DFT results

CsAcS₂ in R3̄m / hybrid DFT (HSE06) / a-axis lattice constant 4.474 angstrom / c 24.28 angstrom / density 5.018 g/cm^3 / mean nearest-neighbour distance 3.159 angstrom / shortest interatomic contact 3.015 angstrom
La₂SiGe in P2₁/m / DFT (r2SCAN) / a-axis lattice constant 4.620 angstrom / unit-cell edge length b 4.056 angstrom / c 6.109 angstrom / density 5.931 g/cm^3 / mean nearest-neighbour distance 2.883 angstrom / average distance between Ge and its 2 nearest neighbours 2.611 angstrom
FeAuSb4 in P21/c / DFT (r2SCAN) / a-axis lattice constant 6.452 angstrom / unit-cell edge length b 6.457 angstrom / c 6.536 angstrom
Hf₃ZrO₈ in I4̄2m, Sc_Hf center (site 2 of 2), substituted fraction x = 1/12 / DFT (r2SCAN) / a-axis lattice constant 5.067 angstrom / c 10.41 angstrom / average bond length at the dopant site (4 nearest neighbors) 2.093 angstrom / per-atom volume change ΔV/V0 -0.119 %
Sr2MnTe2F2 in P-4m2 / DFT (r2SCAN) / a-axis lattice constant 4.252 angstrom / c 9.519 angstrom
AgIn3 in P-6m2 / DFT (r2SCAN) / a-axis lattice constant 3.259 angstrom / c 10.29 angstrom / density 7.933 g/cm^3 / mean nearest-neighbour distance 3.062 angstrom / shortest interatomic contact 2.996 angstrom
Y₆Bi₂Sb₃Te in P1̄, W_Sb center (site 1 of 2), substituted fraction x = 1/9 / DFT (r2SCAN) / a-axis lattice constant 4.403 angstrom / unit-cell edge length b 8.842 angstrom / c 9.861 angstrom / average bond length at the dopant site (6 nearest neighbors) 2.826 angstrom / per-atom volume change ΔV/V0 -0.186 %
Ti₂MnFePt₂Al₂ in P4̄m2 / DFT (PBEsol) / a-axis lattice constant 4.235 angstrom / c 5.996 angstrom
Sc₃Ni₄Ge₂Si₂ in Immm, Cu_Ni center, doped with 12.5% copper / DFT (r2SCAN) / a-axis lattice constant 3.851 angstrom / unit-cell edge length b 6.479 angstrom / c 12.82 angstrom / average bond length at the dopant site (10 nearest neighbors) 2.612 angstrom / per-atom volume change ΔV/V0 0.708 %
Na₂UTeO₇ in Ama2 / DFT (PBEsol) / a-axis lattice constant 7.562 angstrom / unit-cell edge length b 10.38 angstrom / c 7.575 angstrom
CoAgCu₆ in P4/mmm / DFT (PBEsol) / a-axis lattice constant 3.640 angstrom / c 7.190 angstrom
Ta₂WMo₂S₁₀ in Cm / r2SCAN+D3(BJ) / a-axis lattice constant 12.23 angstrom / unit-cell edge length b 3.242 angstrom / c 14.43 angstrom / density 6.386 g/cm^3 / mean nearest-neighbour distance 2.413 angstrom / β (conventional cell) 105.9 degrees